Computed values

## L12 Au$_3$Pd
r2SCAN meta-GGA results
remark: doubtful
electronic density of states near the Fermi level (within about 0.2 eV): 0.281 states/eV per atom

## MoGe in P2$_1$3, cubic, ε$_{biax}$ = -1% in the (001) plane
DFT (PBE) results
electronic density of states near the Fermi level (within about 0.2 eV): 0.746 states/eV per atom
strain energy E$_s$: 4.063 meV per atom
average in-plane stress (σ$_{xx}$ + σ$_{yy}$)/2 (tensile > 0): -4.013 GPa

## TiBiFe2O6 in R3
DFT (PBE) results
electronic density of states near the Fermi level (within about 0.2 eV): 0.711 states/eV per atom
spin polarization around the Fermi energy: 20.96 %
largest local magnetic moment (spin contribution): 3.781 Bohr magnetons

## Zn$_4$OsN$_4$ in P$\bar{4}$3m, cubic
LAK results
electronic density of states near the Fermi level (within about 0.2 eV): 0.336 states/eV per atom

## HfMoN$_2$ in P$\bar{6}$m2, hexagonal, -2% [1$\bar{1}$00] uniaxial strain
DFT (PBE) results
electronic density of states near the Fermi level (within about 0.2 eV): 0.264 states/eV per atom
average electron speed at the Fermi level: 2.622 10⁵ m/s
strain energy E$_s$: 6.119 meV per atom
uniaxial stress (tension positive): -8.975 GPa

## Ge2SbGaTe5 in P3m1, -1.5% biaxial strain in the (0001) plane
DFT-LDA results
remark: doubtful
electronic density of states near the Fermi level (within about 0.2 eV): 0.329 states/eV per atom
strain energy E$_s$: 3.130 meV per atom

## La$_3$InB in Pm$\bar{3}$m, cubic
DFT (PBE) results
electronic density of states near the Fermi level (within about 0.2 eV): 1.024 states/eV per atom
modulus of rigidity (Hill average): 23.14 GPa
E$_{VRH}$: 59.28 GPa
C11: 74.04 GPa
C12: 30.53 GPa
C44: 24.12 GPa

## NiAs-type MoN in P63/mmc, -1.5% uniaxial strain along [1-100]
LAK results
electronic density of states near the Fermi level (within about 0.2 eV): 0.463 states/eV per atom
average electron speed at the Fermi level: 7.032 10⁵ m/s

## PdCu$_5$Sn$_2$ in Pm, monoclinic, +0.5% [100] uniaxial strain
DFT (PBEsol) results
electronic density of states near the Fermi level (within about 0.2 eV): 0.302 states/eV per atom
strain energy E$_s$: 0.157 meV per atom
uniaxial stress (tension positive): 0.534 GPa

## BaTl$_2$ in P6$_3$/mmc, hexagonal
DFT (PBE) results
remark: doubtful
electronic density of states near the Fermi level (within about 0.2 eV): 0.190 states/eV per atom

## FePdPt$_2$ in P4/mmm, tetragonal, constrained to the FePdNi$_2$ lattice
LDA (VWN) results
electronic density of states near the Fermi level (within about 0.2 eV): 1.184 states/eV per atom
spin polarization around the Fermi energy: -38.17 %
largest local magnetic moment (spin contribution): 2.664 Bohr magnetons

## TaVMoC$_3$ in P3m1, trigonal
r2SCAN meta-GGA results
electronic density of states near the Fermi level (within about 0.2 eV): 0.536 states/eV per atom

## Pb$_2$TiNbO$_6$ in P4/mmm, tetragonal
rev-vdW-DF2 results
electronic density of states near the Fermi level (within about 0.2 eV): 0.242 states/eV per atom

## rock-salt TiN in Fm-3m, +1.5% shear strain between [001] and [110]
rev-vdW-DF2 results
electronic density of states near the Fermi level (within about 0.2 eV): 0.418 states/eV per atom
average electron speed at the Fermi level: 7.063 10⁵ m/s
strain energy E$_s$: 1.105 meV per atom
shear stress: 2.497 GPa

## SrPd$_2$Ge$_2$ in I4/mmm, tetragonal
rSCAN results
electronic density of states near the Fermi level (within about 0.2 eV): 0.526 states/eV per atom

## MnPt4Ni3 in P4mm
DFT (PBEsol) results
electronic density of states near the Fermi level (within about 0.2 eV): 1.414 states/eV per atom
spin polarization around the Fermi energy: -25.43 %
largest local magnetic moment (spin contribution): 3.380 Bohr magnetons

## InSbTe$_3$ in R3m, rhombohedral, +2% [11$\bar{2}$0] uniaxial strain
PBE+D3(BJ) results
remark: doubtful
electronic density of states near the Fermi level (within about 0.2 eV): 0.172 states/eV per atom

## WSnSe4 in P-6m2, -1.2% biaxial strain in the (0001) plane
rev-vdW-DF2 results
electronic density of states near the Fermi level (within about 0.2 eV): 0.369 states/eV per atom
strain energy E$_s$: 2.873 meV per atom
average in-plane stress (σ$_{xx}$ + σ$_{yy}$)/2 (tensile > 0): -1.683 GPa

## SnSi3Ge4 in P3m1
DFT (PBE) results
electronic density of states near the Fermi level (within about 0.2 eV): 0.091 states/eV per atom

## TaMoSe$_4$ in P$\bar{6}$m2, hexagonal, ε$_{biax}$ = -2.25% in the (0001) plane
LDA+SOC results
electronic density of states near the Fermi level (within about 0.2 eV): 0.422 states/eV per atom

## HfZrTi2N4 in Cmmm, +4.5% biaxial strain in the (001) plane
revPBE results
electronic density of states near the Fermi level (within about 0.2 eV): 0.471 states/eV per atom

## NbMoSe$_3$Te in P3m1, trigonal
PBE+D3(BJ) results
electronic density of states near the Fermi level (within about 0.2 eV): 0.474 states/eV per atom

## Ge2V2Te5 in P-3m1
DFT-LDA results
remark: doubtful
electronic density of states near the Fermi level (within about 0.2 eV): 0.871 states/eV per atom

## SnTiTe$_4$ in P$\bar{3}$m1, trigonal, P = 3 GPa
rev-vdW-DF2 results
electronic density of states near the Fermi level (within about 0.2 eV): 0.570 states/eV per atom